amorphous In-Ga-Zn-O (In:Ga:Zn = 10:1:1), In atom (bonded to 6 O at 2.09 to 2.28 Å), undefected host, quenched structure no. 4 by LAK on r2SCAN geometries (remark: such values missed their lab check, which had only other elements; a learned potential made the glass) => ¹¹⁵In quadrupolar coupling constant C_Q 186 MHz
amorphous In-Ga-Zn oxide (In:Ga:Zn = 4:2:3), In atom (bonded to 6 O; 3.51 Å from the defect) at an O vacancy holding one H (charge +1; as H on metal; the missing O was bonded to 1 In, 1 Ga and 2 Zn; nearest metals Zn at 1.8 Å, Zn at 2.1 Å, In at 2.5 Å, Ga at 2.9 Å and Zn at 3.4 Å) by r²SCAN (remark: such values missed their lab check, which had only other elements; a learned potential made the glass) => ¹¹⁵In quadrupolar coupling constant C_Q 170 MHz, quadrupolar asymmetry 0.56
low-density non-crystalline InGaZnO4 (mass density 5.53 g/cm³), In atom (bonded to 6 O at 2.09 to 2.59 Å), undefected host, quenched structure no. 4 by LAK on r2SCAN geometries (remark: such values missed their lab check, which had only other elements; a learned potential made the glass) => ¹¹⁵In quadrupolar coupling constant C_Q -188 MHz
amorphous In-Ga-Zn oxide (In:Ga:Zn = 3:1:1), In atom (bonded to 5 O and 1 H; to 6 O without the defect; 2.15 Å from the defect) at an O vacancy holding one H (charge -1; as H on metal; the missing O was bonded to 2 In and 1 Ga; nearest metals Ga at 1.9 Å, In at 2.2 Å, In at 2.5 Å, In at 3.5 Å and In at 3.7 Å) by HSE06 on r2SCAN geometries (remark: such values missed their lab check, which had only other elements; a learned potential made the glass; it may ionize in a larger cell; metals trap two of the electrons, and in HSE06 such forms are almost never as stable as charge +1) => ¹¹⁵In quadrupolar coupling constant C_Q 270 MHz
amorphous In-Ga-Zn oxide (In:Ga:Zn = 1:1:2), In atom (bonded to 4 O; to 5 O without the defect; 3.01 Å from the defect) at an O vacancy holding one H (charge -1; as H on metal; the missing O was bonded to 2 Ga and 1 Zn; nearest metals Ga at 1.6 Å, Zn at 2.0 Å, In at 3.0 Å, Zn at 3.2 Å and Zn at 3.4 Å) by HSE06 on r2SCAN geometries (remark: such values missed their lab check, which had only other elements; a learned potential made the glass; it may ionize in a larger cell; metals trap two of the electrons, and in HSE06 such forms are almost never as stable as charge +1; includes a lasting rearrangement of the glass) => ¹¹⁵In quadrupolar coupling constant C_Q -280 MHz
amorphous In-Zn oxide (In:Zn = 1:1), In atom (bonded to 4 O and 1 H; to 5 O without the defect; 1.84 Å from the defect) at interstitial H (charge -1; as H on metal; nearest metals Zn at 1.7 Å, In at 1.8 Å, In at 3.1 Å, Zn at 3.1 Å and In at 3.3 Å) by HSE06 on r2SCAN geometries (remark: such values missed their lab check, which had only other elements; a learned potential made the glass; usually not the lowest form at this charge; includes a lasting rearrangement of the glass) => ¹¹⁵In quadrupolar coupling constant C_Q 129 MHz
amorphous In-Ga-Zn-O (In:Ga:Zn = 3:2:1), In atom (neighbours O at 2.16, 2.24, 2.24, 2.24, 2.26 and 2.40 Å; H at 1.86 Å; nearest metal In at 3.06 Å; 1.86 Å from the defect) at interstitial H (charge -1; as H on metal; nearest metals In at 1.9 Å, In at 1.9 Å, Zn at 2.7 Å, In at 3.2 Å and In at 3.3 Å) by r²SCAN (remark: such values missed their lab check, which had only other elements; a learned potential made the glass; usually not the lowest form at this charge) => ¹¹⁵In quadrupolar coupling constant C_Q -175 MHz, quadrupolar asymmetry 0.45
amorphous In2O3 (a-In2O3), In atom (bonded to 6 O; 3.86 Å from the defect) at interstitial H (charge -1; as a hydroxyl; nearest metals In at 2.6 Å, In at 2.7 Å, In at 2.8 Å, In at 2.9 Å and In at 2.9 Å) by r²SCAN (remark: such values missed their lab check, which had only other elements; a learned potential made the glass; it may ionize in a larger cell; metals trap two of the electrons, and in HSE06 such forms are almost never as stable as charge +1; includes a lasting rearrangement of the glass) => ¹¹⁵In quadrupolar coupling constant C_Q 124 MHz, quadrupolar asymmetry 0.68
amorphous In-Ga-Zn oxide (In:Ga:Zn = 2:2:1), In atom (bonded to 5 O and 1 H; to 5 O without the defect; 2.03 Å from the defect) at interstitial H (charge -1; as H on metal; nearest metals In at 1.9 Å, In at 2.0 Å, In at 2.8 Å, In at 3.1 Å and In at 3.4 Å) by LAK on r2SCAN geometries (remark: such values missed their lab check, which had only other elements; a learned potential made the glass; usually not the lowest form at this charge) => ¹¹⁵In quadrupolar coupling constant C_Q -159 MHz
amorphous In-Ga-Zn-O (In:Ga:Zn = 4:1:1), In atom (bonded to 5 O; 2.04 Å from the defect) at an O vacancy (charge +2; the missing O was bonded to 2 In and 2 Zn; nearest metals In at 2.0 Å, Zn at 2.4 Å, In at 2.7 Å, Zn at 2.8 Å and In at 3.4 Å) by r²SCAN (remark: such values missed their lab check, which had only other elements; a learned potential made the glass; includes a lasting rearrangement of the glass; the sign means little, as η is near 1) => ¹¹⁵In quadrupolar coupling constant C_Q 294 MHz, quadrupolar asymmetry 0.94
amorphous In-Ga-Zn-O (In:Ga:Zn = 3:1:2), In atom (bonded to 5 O; 3.83 Å from the defect) at an O vacancy (charge +2; the missing O was bonded to 3 In and 1 Zn; nearest metals In at 2.4 Å, In at 2.5 Å, In at 2.6 Å, Zn at 2.8 Å and In at 3.5 Å) by r²SCAN (remark: such values missed their lab check, which had only other elements; a learned potential made the glass) => ¹¹⁵In quadrupolar coupling constant C_Q -357 MHz, quadrupolar asymmetry 0.87
amorphous indium-zinc oxide (2:1 In:Zn), In atom (bonded to 6 O; 3.69 Å from the defect) at an O vacancy (charge +2; the missing O was bonded to 3 In; nearest metals In at 2.2 Å, In at 2.2 Å, In at 2.8 Å, In at 3.3 Å and In at 3.6 Å) by HSE06 on r2SCAN geometries (remark: such values missed their lab check, which had only other elements; a learned potential made the glass; includes a lasting rearrangement of the glass) => ¹¹⁵In quadrupolar coupling constant C_Q 243 MHz
amorphous In-Ga-Zn-O (In:Ga:Zn = 2:1:1), In atom (bonded to 6 O at 2.15 to 2.27 Å), undefected host, quenched structure no. 1 by HSE06 on r2SCAN geometries (remark: such values missed their lab check, which had only other elements; a learned potential made the glass) => ¹¹⁵In quadrupolar coupling constant C_Q -147 MHz
amorphous indium-gallium oxide (3:1 In:Ga), In atom (bonded to 5 O at 2.09 to 2.20 Å), undefected host, quenched structure no. 3 by HSE06 on r2SCAN geometries (remark: such values missed their lab check, which had only other elements; a learned potential made the glass; the sign means little, as η is near 1) => ¹¹⁵In quadrupolar coupling constant C_Q 106 MHz